Simulation summary

formula & symmetry & system & theory & remark & result \\
\hline
substitutional Al–Se vacancy complex, with Al at the W site, in freestanding monolayer 2H-WSe$_2$ & - & - & HSE06 & a charge is only barely stable & highest stable charge 1 e; lowest stable charge -1 e \\
amorphous HfO$_2$ layer between (001)-oriented Ti$_3$AlC electrodes & - & Hf atom (bonded to 7 O at 2.02 to 2.55 Å and 1 Cl at 2.63 Å; bonded to the added Cl; 3.1 Å into the amorphous HfO2 from the electrode's outer plane) at Cl on O's site (1.9 Å into the amorphous HfO2 from the electrode's outer plane) in a stack & LAK ΔSCF on r²SCAN geometries & atoms' shifts narrowly missed their lab check; one small model of the interface; the stack's own moments are left out; without the defect, a final state screened by an electron from the metal, up to 1 eV under the poorly screened one; a final state screened by an electron from the metal, up to 1 eV under the poorly screened one; the frozen core made Hf's shifts 21% too large in test molecules & core-level Hf 4f binding-energy shift (relative to the same atom without the defect) 0.22 eV \\
(50-53) TB in WC-type TaN & - & - & RPBE & not checked against measurements; a lower structure may exist & grain boundary energy 2.316 J/m² \\
β-Si$_3$N$_4$(0001) surface with 6.0 OH and 6.0 NH groups per nm² & - & Si atom (bonded to 3 Cl and Si, and to O of the surface) of intact adsorbed Si2Cl6, coverage 0.67 × 10¹⁴ cm⁻² & r²SCAN+rVV10 & the surface is metastable, as it has a lower form; partly dissociated, with a bond stretched by over 18%; a bond of the surface opens & shortest bond length Si-Cl 2.06 Å; longest bond length Si-Cl 2.47 Å; bond length Si-Si 2.36 Å; bond length Si-O (to the surface) 1.65 Å; height above the adsorbate-free surface's top heavy atom 1.6 Å \\
Ta$_2$AlC & No. 194 & F$_\text{i}$ diffusion & r²SCAN & not checked against measurements & migration barrier for diffusion within the (001) plane (without zero-point energy) 1.56 eV; migration barrier for diffusion within the (001) plane (with zero-point energy) 1.55 eV \\
sapphire (Al$_2$O$_3$) & - & defect pair of La on the Al site and Y on the Al site, charge +2, spin 1, about C1 symmetry, nucleus: La with 10 O at 2.14 to 2.97 Å, part of the defect, 4.21 Å from the atom with the most spin & PBEsol on HSE06 geometries & the isotropic part lacks core polarization & isotropic ¹³⁹La hyperfine coupling a 24.0 MHz; axial ¹³⁹La hyperfine coupling b (A∥ = a + 2b) 23.7 MHz \\
[Ce(C$_6$H$_5$O$_7$)(OH)(H$_2$O)$_4$](aq) & - & square antiprismatic, singlet, ligand bound by 1 alcohol O and 2 carboxyl O, protonated at carboxyl O; ligand, in any protonation state: citrate & ωB97M-V/SMD//B3LYP-D4 with 12 explicit outer waters & - & total intrinsic atomic orbital charge on the outer waters 0.03 e \\
non-crystalline Ga-Zn oxide of metal composition Ga:Zn = 5:1 & - & H atom (of a hydroxyl; nearest O at 1.005 and 1.56 Å; its O has Ga at 1.91 Å (which has 4 O), Zn at 1.98 Å (4 O), Zn at 2.24 Å (5 O)) at an O vacancy holding two H (charge +2; as one H on metal and a hydroxyl; the missing O was bonded to 3 Ga; nearest metals Ga at 1.8 Å, Ga at 1.8 Å, Ga at 2.5 Å, Ga at 3.3 Å and Ga at 3.4 Å) & r²SCAN & such values missed their lab check, which had only other elements; a learned potential made the glass & quadrupole coupling C_Q of ²H 0.176 MHz; field-gradient asymmetry η 0.03 \\
amorphous In-Ga-Zn oxide (In:Ga:Zn = 1:3:2) & - & O atom (bonded to 2 Ga and 1 Zn; 2.91 Å from the defect) at interstitial H (charge -1; as a hydroxyl; nearest metals Zn at 2.6 Å, Zn at 2.7 Å, Ga at 2.7 Å, In at 2.8 Å and Ga at 2.9 Å) & HSE06 on r²SCAN geometries & such values missed their lab check; a learned potential made the glass; metals trap two of the electrons, and in HSE06 such forms are almost never as stable as charge +1 & quadrupole coupling C_Q of ¹⁷O 6.00 MHz \\
gas-phase ligand-exchange reaction GeCl$_4$ + GeH$_4$ → GeHCl$_3$ + GeH$_3$Cl & - & - & transition-state theory with Eckart tunneling on PW6B95-D3(BJ)//ωB97X-D3(BJ) & not checked against measurements & log10 of the rate constant in cm³ molecule⁻¹ s⁻¹ (100 °C, high-pressure limit) -37.3; log10 of the rate constant in cm³ molecule⁻¹ s⁻¹ (200 °C, high-pressure limit) -32.1; log10 of the rate constant in cm³ molecule⁻¹ s⁻¹ (300 °C, high-pressure limit) -28.7; log10 of the rate constant in cm³ molecule⁻¹ s⁻¹ (400 °C, high-pressure limit) -26.3 \\
SiH$_3$N(CH$_3$)$_2$(ads) → SiH$_2$N(CH$_3$)$_2$(ads) + H(ads) on Si-terminated NbSi$_2$(10-12), CH$_3$O-precovered at 3.9 nm⁻² & - & A = 1.53 nm² & optB88-vdW//rev-vdW-DF2 & the same calculation in rev-vdW-DF2 missed its lab check on clean surfaces' barriers; an adsorbed state may be short-lived; the layer rearranges into a higher form than its reference, and a lower one may exist & activation barrier from the adsorbed reactant 0.23 eV \\
gaseous CuCp2 & - & name: bis(cyclopentadienyl)copper & binary-encounter-Bethe (BEB) theory on G0W0 levels//ωB97X-D3(BJ) & not checked against measurements & total electron-impact ionization cross section at 50 eV 26.1 Å²; total electron-impact ionization cross section at 70 eV 27.8 Å²; total electron-impact ionization cross section at 100 eV 27.3 Å²; total electron-impact ionization cross section at 200 eV 22.4 Å²; total electron-impact ionization cross section at 500 eV 13.7 Å²; total electron-impact ionization cross section at 1000 eV 8.51 Å² \\
a-InGaZnO (In:Ga:Zn = 1:2:1) & - & Zn atom (bonded to 4 O; 3.35 Å from the defect) at interstitial H (charge -1; as H on metal; nearest metals Ga at 1.6 Å, Ga at 2.7 Å, Ga at 2.9 Å, Zn at 3.2 Å and Zn at 3.4 Å) & HSE06 on r²SCAN geometries & such values missed their lab check; a learned potential made the glass; usually not the lowest form at this charge & quadrupole coupling C_Q of ⁶⁷Zn 28.4 MHz \\
SiO$_2$/GaN stack with interfaces on the polar GaN faces & - & O atom (bonded to 2 Si at 1.60 to 1.64 Å with an angle of 157°; 2.2 Å from the defect's centre; 3.1 Å into the amorphous SiO2 from the interface at the Ga face (0001) of GaN) at an O vacancy (charge 0; 2.5 Å into the amorphous SiO2 from the interface at the Ga face (0001) of GaN) in a stack & HSE06 & one small model of the interface & intrinsic-atomic-orbital (IAO) charge of O (ground state) -0.91 e \\
GaAlSb2 & P-4m2 & vanadium (V, which isn't a vacancy) on Ga's site, an ordered alloy, in the growth that favours it most, with chemical potentials relative to the elements of -0.36 eV for V and -0.29 eV for Ga & r²SCAN+rVV10 with HSE06 band edges & the defect may not keep this charge in a larger cell; not checked against measurements & formation energy with Fermi level at valence band top (charge -2) 3.94 eV \\
a-InGaZnO (In:Ga:Zn = 1:1:4) & - & Zn atom (bonded to 4 O; 3.47 Å from the defect) at an O vacancy holding one H (charge +1; as H on metal; the missing O was bonded to 2 Ga and 2 Zn; nearest metals Ga at 1.8 Å, Ga at 1.9 Å, Zn at 2.5 Å, Zn at 2.7 Å and Zn at 3.3 Å) & r²SCAN & not checked against measurements; a learned potential made the glass; includes a lasting rearrangement of the glass; without the cell's charged background, about 0.2 eV higher per unit of positive charge; with the core hole its sign may differ & initial-state Zn 1s binding-energy shift (relative to its element's mean in the defect-free film) 0.11 eV; initial-state Zn 1s binding-energy shift (relative to the same atom without the defect) -0.02 eV \\
the reaction Ru(acac)2(CO)2* → Ru(acac)(CO)2* + acac* on Ru(10-15) precovered with 8.9 H per nm² & - & 1.69 nm² cell, acac: acetylacetonate & RPBE//rev-vdW-DF2 & the barrier may be too high, as the path starts above the reactants' lowest state; DFT didn't follow the whole path; the reactant is unbound in this method, so this means little & activation barrier from the adsorbed reactant 1.18 eV \\
the second intermediate in the aqueous cleavage of the Si-O bond of Si(OSiH3)F2-OSiH3 (a cluster model of SiO2) by H3PO4 & - & 2 further explicit waters, etchant at 1 mol/L, associative path; at this point: adduct & ωB97M-V/SMD//B3LYP-D4 & - & Si-O Wiberg bond order (bond to the leaving group) 0.42; intrinsic atomic orbital charge on the central Si 1.99 e; intrinsic atomic orbital charge on the leaving O -0.85 e \\
cerium-doped tetragonal-phase Hf$_{0.5}$Zr$_{0.5}$O$_2$ (P42/nmc), doping level 12.5% of cation sites & - & epitaxially strained to the (111) plane of the polar phase at -2% biaxial strain, in its own lowest-energy orientation, single Hf$_{14}$Zr$_{14}$Ce$_4$O$_{64}$ SQS & r²SCAN+rVV10 & the tetragonal cell is distorted, and is tetragonal only on average & mean Bader charge of Ce 2.42 e \\
MgO & - & defect pair of Na on the Mg site and Ti on the Mg site, most stable geometry for each charge state & DD-r²SCAN & not checked against measurements & transition level above valence band (+1/0) 4.27 eV; pressure coefficient of the transition level's height above the valence band (+1/0) 5 meV/GPa; pressure coefficient of the transition level's depth below the conduction band (+1/0) 60 meV/GPa \\
fluorinated (-111)-oriented slab of monoclinic ZrO$_2$ with 18.0 × 10¹⁴ fluorine atoms per cm² & - & reaction Zr(CH3COO)2* + 2 F* → Zr vacancy + ZrF2(CH3COO)2(g) at a top Zr atom (originally bonded to 6 F; already out on the surface, 6.4 Å from its lattice site), after surface restructuring, in a cell of 1.33 nm² & HSE06-D3(BJ)//r²SCAN+rVV10 & not checked against measurements; the surface has many rebuilt forms, and lower ones may exist; the surface is metastable, as it has a lower form & desorption energy of the etch product 3.63 eV \\
gaseous MoOFCl & - & name: chlorofluorooxomolybdenum & binary-encounter-Bethe (BEB) theory on G0W0 levels//ωB97X-D3(BJ) & not checked against measurements & electron-impact ionization rate coefficient (Maxwellian electrons, kT = 2 eV) 1.7e-16 m³/s; electron-impact ionization rate coefficient (Maxwellian electrons, kT = 3 eV) 1.6e-15 m³/s; electron-impact ionization rate coefficient (Maxwellian electrons, kT = 5 eV) 1.2e-14 m³/s; electron-impact ionization rate coefficient (Maxwellian electrons, kT = 10 eV) 6.6e-14 m³/s \\
gaseous SiCl2(C2H4) & - & name: dichloro(ethylene)silicon & binary-encounter-Bethe (BEB) theory on G0W0 levels//ωB97X-D3(BJ) & not checked against measurements & electron energy at the peak of the ionization cross section 68 eV \\
CH$_3$C(CH$_2$)CH$_3$ adsorbed on the Ni(111) surface & - & - & optB88-vdW//rev-vdW-DF2 & the same calculation in rev-vdW-DF2 missed its lab check on binding energies & harmonic free energy of adsorption at 10 Pa (200 °C) 0.22 eV; harmonic free energy of adsorption at 10 Pa (300 °C) 0.49 eV; harmonic free energy of adsorption at 10 Pa (400 °C) 0.75 eV \\